Computed values

crystal, symmetry, system, method, cell volume per atom [Å³ per atom]
MgAs2, I4122, -, PBEsol, 23.7
ScNbO4 (scandium niobate), P21212, -, r²SCAN, 11.7
V2TaZrGeSi, P4mm, 1/1 SL, SevenNet-0 (machine-learned potential), 15.9
NiMnPdCo, R-3m, 2/2 SL, PBEsol, 11.6